First-principles data

Co5CeP3 [Cmcm] / DFT-PBE / V/N 13 Å3/atom